Calculated properties

r²SCAN+rVV10 predicts that the reaction BCl3(g) + H* → BCl2* + HCl(g) (exchange with a surface group; the two bonds swap partners) at a surface Sn atom next to Ge on H-covered Ge(001)-2×1 (surface supercell of 2.56 nm²) has a TS distance between the B and Sn atoms that become bonded of 2.43 Å, a TS distance between the Cl and H atoms that become bonded of 1.57 Å, a TS bond length of the Sn–H bond that is cleaved of 2.18 Å, a TS bond length of the B–Cl bond that is cleaved of 2.43 Å and a lower bound on ν‡ (imaginary mode, absolute value) of 603 1/cm.
r²SCAN+rVV10 predicts that an initially bare Y2O3(111) slab in the bixbyite structure with 6.2 O/nm² removed and 2 Br added in place of each (cell area 1.94 nm²) (remark: a rebuilt layer, which a real surface needn't reach) has a broken back-bond count per simulation cell of 5.
r²SCAN predicts that Br_{i} diffusion in A-lanthanum oxide (path: the lowest for long-range travel within one plane, charge +1) (remark: not checked against measurements) has a migration energy E_m at ΔV/V_0 = -1.5% (hydrostatic) of 2.398 eV, a migration energy E_m at ΔV/V_0 = +1.5% (hydrostatic) of 2.515 eV, an E_m at -2% biaxial (001) in-plane strain of 2.304 eV, an E_m at +2% biaxial (001) in-plane strain of 2.528 eV, an activation energy for migration in the most favorable orientation, uniaxially stressed along [100] to -1% strain of 2.377 eV and an activation energy for migration in the most favorable orientation, uniaxially stressed along [100] to +1% strain of 2.411 eV.
HSE predicts that Si_{Hf}-H_{i} in ordered Hf0.5Zr0.5O2 (Pc, no. 7) (polar orthorhombic phase, Hf and Zr in alternate (001) planes, charge 0, spin 1/2, about C1 symmetry, nucleus: H with 1 O at 1.00 Å, part of the defect, 1.89 Å from the atom with the most spin) (remark: this charge is never the stable one) has an isotropic component of the ¹H hyperfine tensor of -5.18 MHz, a ¹H anisotropic hyperfine constant b (A∥ = a + 2b) of 35.9 MHz, an atomic spin population (Voronoi partitioning) of 0.221 electrons, a local s-channel spin population (PAW-sphere projection) of 0.001 electrons and a p-orbital spin population in the atom's PAW sphere of 0.021 electrons.
RPBE//r²SCAN+rVV10 predicts that the reaction OH(surface) + HBr(g) → Br(surface) + H2O(g) on rearranged OH-terminated amorphous Al2O3 with 1.8 OH/nm² replaced by Br (cell area 1.11 nm²) (remark: not checked against measurements; a rebuilt layer, which a real surface needn't reach; one patch of a glass that a learned potential made) has an average ΔE of reaction over the coverage range from 0.9 per nm² to the present coverage of 0.52 eV.
collision-limit rate theory on r²SCAN-D4//ωB97X-D3(BJ) gives the gas-phase ligand exchange Co(tmeda)Cl2 + Al(CH3)3 → Co(tmeda)(CH3)Cl + Al(CH3)2Cl (tmeda: tetramethylethylenediamine) (remark: not checked against measurements; no saddle was found, and the real rate may be far lower) an upper bound on log10(k_∞/cm³ molecule⁻¹ s⁻¹) at 100 °C of -12.2, an upper bound on log10(k_∞/cm³ molecule⁻¹ s⁻¹) at 200 °C of -11.4, an upper bound on log10(k_∞/cm³ molecule⁻¹ s⁻¹) at 300 °C of -10.9 and an upper bound on log10(k_∞/cm³ molecule⁻¹ s⁻¹) at 400 °C of -10.5.
G0W0@ωB97X-D3(BJ)//ωB97X-D3(BJ) predicts that gaseous MoO2(Me-amd) (name: (N,N'-dimethylacetamidinato)dioxomolybdenum) (remark: not checked against measurements) has a binding energy of occupied level 1 counted down from the HOMO, degenerate levels counted once of 7.7 eV, a binding energy of occupied level 2 counted down from the HOMO, degenerate levels counted once of 9.1 eV, a binding energy of occupied level 3 counted down from the HOMO, degenerate levels counted once of 10.1 eV, a binding energy of occupied level 4 counted down from the HOMO, degenerate levels counted once of 10.8 eV, a binding energy of occupied level 5 counted down from the HOMO, degenerate levels counted once of 11.3 eV and a binding energy of occupied level 6 counted down from the HOMO, degenerate levels counted once of 11.5 eV.
r²SCAN predicts that a free-standing 1.14 nm thick (100) film of Rh (Fm-3m) (6 atomic layers, with 6.9 Cl atoms/nm² adsorbed in an ordered layer on the top face) (remark: this method missed its lab check on elements' work functions; magnetic here, unlike the bulk, perhaps spuriously) has an average work function of the top and bottom surfaces of 5.03 eV.
r²SCAN gives O_{Se}-P_{Se} in 2H-tungsten diselenide (2H polytype, at the measured lattice, charge 0, C1 symmetry, local vibrational mode: the 4th highest of 7, mainly a stretch of W-P) a fraction of the mode's kinetic energy localized on the defect's P atom of 0.85, a kinetic energy fraction of the mode localized on a W neighbor at 2.40 Å from the defect P of 0.09 and a polar angle θ of the displacement relative to c (defect P) of 32 deg.
RPBE//rev-vdW-DF2 predicts that the reaction Si2H6* → SiH3SiH2* + H* on Si-terminated MnP-type RhSi(011) (axes b < a < c) precovered with 4.4 PF3 per nm² (1.58 nm² cell) (remark: an adsorbed state may be short-lived) has a reverse activation barrier from the separately adsorbed products of 0.32 eV.
r²SCAN-D4/SMD//B3LYP-D4 with 12 explicit outer waters gives the aqueous acid–base equilibrium [Ca(C3H2O4)(H2O)7] ⇌ [Ca(C3H2O4)(OH)(H2O)5]⁻ + H⁺ + H2O (ligand, in any protonation state: malonate) (remark: the same calculation in ωB97M-V/SMD missed its lab check; the method's mean absolute error on like measurements is 2.6 log units) an acid ionization constant (pK_a) at 25 °C of 10.1.
harmonic transition-state theory on rev-vdW-DF2 gives NH3(a) → NH2(a) + H(a) on Ru(0001) precovered with 1.3 hexafluoroacetylacetonato ligands/nm² (1.59 nm² cell, hfac: hexafluoroacetylacetonate) (remark: this method missed its lab check on clean surfaces' barriers) a log10(k_f/s⁻¹) at 200 °C of -0.5, a log10(k_f/s⁻¹) at 300 °C of 2.0, a log10(k_f/s⁻¹) at 400 °C of 3.8 and a log10 of the reverse rate coefficient in s⁻¹ per surface site at 300 °C, for unit coverages of the reacting species of 2.8.
r²SCAN predicts that Ge_{Ga}-In_{Ga} in beta-gallium oxide (C2/m, no. 12) (net charge +1, at one Ga lattice position having 4 O atoms 1.84 to 1.87 Å away and another having 6 O atoms 1.94 to 2.07 Å away) has a Bader charge of one Ga atom 4.2 Å from the defect center of 2.00 e and a Bader charge of one Ga atom 4.7 Å from the defect center of 2.00 e.
ωB97X-D3(BJ) gives the transition state of the gas-phase abstraction Rh(EtCp)(chd) + Br → Rh(cyclo[C(CHCH3)CHCHCHCH])(chd) + HBr (doublet path; chd: 1,3-cyclohexadiene) a C···H separation in the bond undergoing cleavage of 1.46 Å, a Mayer bond order of the breaking C–H bond of 0.38, a r(Br–H) for the bond being formed of 1.61 Å and a Mayer bond order of the incipient Br···H bond of 0.62.
r²SCAN + T-matrix and Boltzmann transport predicts that Ti_{Ga} in indium gallium zinc oxide (ZnInGaO4) (R3m, no. 160) (modeled as ordered, q = +1 defects at 1E20/cm³, no phonon scattering by electrons or holes) (remark: this method missed its lab check on dopants that give free carriers; the defect's scattering is probably a little low; the real, disordered material conducts heat much less well) has a κ_L ∥ c at 300 K of 16.9 W/(m·K).
GGA-PBEsol predicts that a SnS-type SnSiSSe monolayer with Si and S on top and Sn and Se on the bottom (zero polar displacement, clamped to the polar-phase cell) (remark: not checked against measurements; the gap closes away from the polar form, so it's sensitive to the k-mesh) has an energy referenced to the polar state of 645.60 meV per 4-atom cell.
ωB97M-V//ωB97X-D3(BJ) predicts that the gas-phase dissociation AsCl2(OiPr)⁺ → AsCl2⁺ + OiPr (remark: not checked against measurements; the ion is at best metastable) has a dissociation energy at 0 K of 2.08 eV.
harmonic transition-state theory on rev-vdW-DF2 predicts that the reaction Mo(NH3)P* → MoP* + NH3* on Mo/N-terminated β-Mo2N(001) (remark: this method missed its lab check on barriers; the program warned about an electronic state) has a log10 of the reverse rate coefficient in s⁻¹ per surface site at 300 °C, for unit coverages of the reacting species of 7.0.
LAK on r²SCAN geometries gives a Zn atom (bonded to 4 O; 2.25 Å from the defect) at an O vacancy holding two H (charge +2; as one H on metal and a hydroxyl; the missing O was bonded to 2 In and 2 Zn; nearest metals Zn at 1.9 Å, In at 2.2 Å, In at 2.5 Å, Zn at 2.6 Å and Ga at 3.3 Å) in amorphous In-Ga-Zn-O (In:Ga:Zn = 1:1:2) (remark: such values missed their lab check; a learned potential made the glass) a zinc-67 quadrupolar coupling C_Q of 22.1 MHz.
LDA gives a perovskite BaTiO3/CaTiO3 (001) superlattice (1 and 1 cation planes in turn, stress-free, space group Aem2, pseudocubic axes a ≤ b) (remark: the same calculation in PBEsol on the r2SCAN+rVV10 structure missed its lab check) an a-axis high-frequency permittivity ε_∞ of 6.18, an ion-clamped dielectric constant along b of 5.56 and a high-frequency dielectric constant along c of 6.17.
HSE gives interstitial O near the SiO2/Si(110) interface (depth 1.7 Å in Si (interface 1), bonded to 2 Si in charge state 0 and to 2 Si in charge state -2) (remark: one site in one model; one charge is only metastable; its rebonding leaves an atom further out short of a bond; the defect moves or rebonds away from this site; its depth differs with its charge; this method missed its lab check) a 0/-1 trap level above the silicon valence band edge of 3.92 eV, an E_c − E(0/-1), Si of -2.79 eV, a 0/-1 trap level above the valence band edge of amorphous SiO2 of 7.45 eV, a (0/-1) charge transition level below the CBM of amorphous SiO2 of 0.02 eV, a 0/-2 trap level above the silicon valence band edge of 2.43 eV and an E_c − E(0/-2), Si of -1.31 eV.
HSE06 on r²SCAN geometries predicts that an O atom (bonded to 3 In at 2.07 to 2.17 Å) in amorphous In-Ga-Zn-O (In:Ga:Zn = 10:1:1) (defect-free quenched configuration #7) (remark: such values missed their lab check; a learned potential made the glass) has a ¹⁷O quadrupole coupling C_Q (eQV_zz/h) of 5.60 MHz.
PBEsol ΔSCF on r²SCAN+rVV10 geometries gives a surface Zn atom (bonded to O and 2 F, and to Cl of the adsorbate; 0.2 Å below the adsorbate-free surface's top heavy atom) beside intact adsorbed SiMe3Cl on fluorinated w-ZnO(10-10), 11.9 F nm⁻² (adsorbate coverage of 0.75 per nm²) (remark: its lab check passed, but had no case like this; the surface is metastable, as it has a lower form; its calibration, in a metal, may not carry over; at best metastable, as a reacted form is lower; a bond of the surface opens) a Zn 2p3/2 binding energy (referenced to the vacuum level of the adsorbate-free surface, calibrated to one measured line) of 1028.45 eV.
HSE06 (partly with r²SCAN force constants) + T-matrix predicts that W_{i} in 4H-silicon carbide (4H crystal, uncharged defect) (remark: not checked against measurements; from a small supercell, whose images affect the defect strongly) has a lowest phonon scattering resonance frequency (sharp or broad) from phase-shift analysis of 4.4 THz.